Calculated properties

Within SCAN, AlAg3 (Pmm2) (on the lattice of Ag3In) (remark: doubtful: the k-mesh, or the interpolation on it, may be too coarse) is found to have a D(E) averaged from about 0.2 eV below to about 0.2 eV above E_F of 0.310 states/eV per atom.

RhTiSi (P63/mmc) was studied in OFR2, where its D(E) averaged from about 0.2 eV below to about 0.2 eV above E_F equals 0.645 states/eV per atom.

WZrGeSi3 (P4mm) was studied in r²SCAN, where its D(E) averaged from about 0.2 eV below to about 0.2 eV above E_F equals 0.256 states/eV per atom, its ħω_p (directional average) equals 4.807 eV, its bare in-plane plasma frequency ω_p,ab equals 5.372 eV, its intraband plasma frequency ω_p (E ∥ c) equals 3.407 eV, its orientation-averaged ρλ product equals 16.30 10⁻¹⁶ Ω m² and its ab-plane ρ × λ equals 13.15 10⁻¹⁶ Ω m².

Within r²SCAN, GaCu3Ti2 (P4/mmm) (on the lattice of Ti2Ru3Ga) (remark: doubtful) is found to have a D(E) averaged from about 0.2 eV below to about 0.2 eV above E_F of 0.487 states/eV per atom.

Within r²SCAN, MnP-type NiGe (+1.6% biaxial strain in the (010) plane, other dimensions held) is found to have a D(E) averaged from about 0.2 eV below to about 0.2 eV above E_F of 0.324 states/eV per atom, a strain energy per atom of 6.396 meV/atom and an avg. in-plane stress (+ = tension) of 4.615 GPa.

Cu2BeGeTe4 (I-42m) was studied in r²SCAN, where its D(E) averaged from about 0.2 eV below to about 0.2 eV above E_F equals 0.112 states/eV per atom.

Ru2Sc3Zn (P4/mmm) was studied in revTPSS, where its D(E) averaged from about 0.2 eV below to about 0.2 eV above E_F equals 0.635 states/eV per atom.

Within r2SCAN+rVV10, Hf3Ru2Cu (P4/mmm) is found to have a D(E) averaged from about 0.2 eV below to about 0.2 eV above E_F of 0.485 states/eV per atom.

Within WC, CuRhAg2 (P4mm) is found to have a D(E) averaged from about 0.2 eV below to about 0.2 eV above E_F of 0.992 states/eV per atom, an average band velocity magnitude at E_F of 3.166 10⁵ m/s, a spin polarization ratio near the Fermi energy of -12.31 % and a maximum atom-resolved spin moment of 0.218 Bohr magnetons.

Zn2Co2Ge (P-3m1) was studied in GGA-PBEsol, where its D(E) averaged from about 0.2 eV below to about 0.2 eV above E_F equals 0.615 states/eV per atom, its polycrystalline shear modulus in the Voigt-Reuss-Hill approximation equals 62.26 GPa, its VRH Young's modulus equals 164.2 GPa, its C11 equals 256.4 GPa, its C12 equals 131.7 GPa and its C13 equals 76.58 GPa.

Ge9C (R3m) (+1.6% uniaxial strain along [0001]) was studied in vdW-DF-cx, where its D(E) averaged from about 0.2 eV below to about 0.2 eV above E_F equals 0.099 states/eV per atom, its strain energy per atom equals 2.454 meV/atom and its uniaxial stress (tension positive) equals 2.261 GPa.

Within r²SCAN, Ru2LaSiAs (I4mm) (+1% biaxial strain in the (001) plane) is found to have a D(E) averaged from about 0.2 eV below to about 0.2 eV above E_F of 0.410 states/eV per atom, a strain energy per atom of 3.424 meV/atom and an avg. in-plane stress (+ = tension) of 3.059 GPa.

Within AM05, PdCo2Mn (P4mm) (at 3 GPa) is found to have a D(E) averaged from about 0.2 eV below to about 0.2 eV above E_F of 0.825 states/eV per atom, an average band velocity magnitude at E_F of 2.859 10⁵ m/s, a spin polarization ratio near the Fermi energy of -31.00 % and a maximum atom-resolved spin moment of 3.362 Bohr magnetons.

Within WC, W2IrCuAl2 (F222) is found to have a D(E) averaged from about 0.2 eV below to about 0.2 eV above E_F of 0.390 states/eV per atom.

Rh2TaMg (Fm-3m) was studied in r²SCAN, where its D(E) averaged from about 0.2 eV below to about 0.2 eV above E_F equals 0.716 states/eV per atom, its average band velocity magnitude at E_F equals 3.313 10⁵ m/s, its ħω_p (directional average) equals 4.001 eV and its orientation-averaged ρλ product equals 11.88 10⁻¹⁶ Ω m².

Within SCAN, MoRu2Zn (Fm-3m) (at 10 GPa) is found to have a D(E) averaged from about 0.2 eV below to about 0.2 eV above E_F of 0.170 states/eV per atom and an average band velocity magnitude at E_F of 5.142 10⁵ m/s.

YAuSn (P63mc) was studied in SCAN+rVV10, where its D(E) averaged from about 0.2 eV below to about 0.2 eV above E_F equals 0.187 states/eV per atom.

Within r²SCAN, Sn2NiZnY (I-4m2) (on the lattice of YZnNiGe2) is found to have a D(E) averaged from about 0.2 eV below to about 0.2 eV above E_F of 0.196 states/eV per atom.

Within vdW-DF-cx, Ca2Rh3Co (R-3m) is found to have a D(E) averaged from about 0.2 eV below to about 0.2 eV above E_F of 1.112 states/eV per atom, a spin polarization ratio near the Fermi energy of -34.70 % and a maximum atom-resolved spin moment of 1.328 Bohr magnetons.

Ag4PdYb (F-43m) was studied in HSE (remark: doubtful), where its D(E) averaged from about 0.2 eV below to about 0.2 eV above E_F equals 0.222 states/eV per atom.

Within HSE, In3BN2P2 (P3m1) is found to have a D(E) averaged from about 0.2 eV below to about 0.2 eV above E_F of 0.062 states/eV per atom.

Ti2NiH2 (I4/mmm) was studied in rev-vdW-DF2, where its D(E) averaged from about 0.2 eV below to about 0.2 eV above E_F equals 0.927 states/eV per atom.

Hf4AsSnN2 (P-6m2) was studied in r2SCAN+rVV10, where its D(E) averaged from about 0.2 eV below to about 0.2 eV above E_F equals 0.274 states/eV per atom.

Within r²SCAN, InCu7 (Fm-3m) is found to have a D(E) averaged from about 0.2 eV below to about 0.2 eV above E_F of 0.229 states/eV per atom.

Zr2BTe (R-3m) was studied in r²SCAN, where its D(E) averaged from about 0.2 eV below to about 0.2 eV above E_F equals 0.414 states/eV per atom, its average band velocity magnitude at E_F equals 5.135 10⁵ m/s, its ħω_p (directional average) equals 4.007 eV, its bare in-plane plasma frequency ω_p,ab equals 4.805 eV, its intraband plasma frequency ω_p (E ∥ c) equals 1.413 eV and its orientation-averaged ρλ product equals 16.90 10⁻¹⁶ Ω m².

Within GGA-PBEsol, Ag5Pt (P4/mmm) is found to have a D(E) averaged from about 0.2 eV below to about 0.2 eV above E_F of 0.341 states/eV per atom, a ħω_p (directional average) of 7.461 eV, a bare in-plane plasma frequency ω_p,ab of 7.781 eV, an intraband plasma frequency ω_p (E ∥ c) of 6.777 eV, an orientation-averaged ρλ product of 9.293 10⁻¹⁶ Ω m² and an ab-plane ρ × λ of 8.285 10⁻¹⁶ Ω m².

ordered IrIn0.5Ga0.5 (P4/mmm) was studied in HSE, where its D(E) averaged from about 0.2 eV below to about 0.2 eV above E_F equals 0.257 states/eV per atom and its average band velocity magnitude at E_F equals 9.032 10⁵ m/s.

Within WC, ScHfZnCd (P4mm) is found to have a D(E) averaged from about 0.2 eV below to about 0.2 eV above E_F of 0.844 states/eV per atom and an average band velocity magnitude at E_F of 2.404 10⁵ m/s.

IrSb2 (Fm-3m) was studied in GGA-PBEsol, where its D(E) averaged from about 0.2 eV below to about 0.2 eV above E_F equals 0.478 states/eV per atom, its average band velocity magnitude at E_F equals 7.032 10⁵ m/s, its ħω_p (directional average) equals 5.668 eV and its orientation-averaged ρλ product equals 12.28 10⁻¹⁶ Ω m².

Ti2Se (P63/mmc) (-3.6% biaxial strain in the (0001) plane) was studied in WC, where its D(E) averaged from about 0.2 eV below to about 0.2 eV above E_F equals 0.538 states/eV per atom.

Within rev-vdW-DF2, NiPt2Fe (P4/mmm) is found to have a D(E) averaged from about 0.2 eV below to about 0.2 eV above E_F of 0.961 states/eV per atom, an average band velocity magnitude at E_F of 3.027 10⁵ m/s, a spin polarization ratio near the Fermi energy of -56.65 % and a maximum atom-resolved spin moment of 3.089 Bohr magnetons.

Within r²SCAN, Al2Pt2LuMg (P-3m1) is found to have a D(E) averaged from about 0.2 eV below to about 0.2 eV above E_F of 0.408 states/eV per atom, a ħω_p (directional average) of 6.131 eV, a bare in-plane plasma frequency ω_p,ab of 6.265 eV, an intraband plasma frequency ω_p (E ∥ c) of 5.856 eV, an orientation-averaged ρλ product of 10.79 10⁻¹⁶ Ω m² and an ab-plane ρ × λ of 10.58 10⁻¹⁶ Ω m².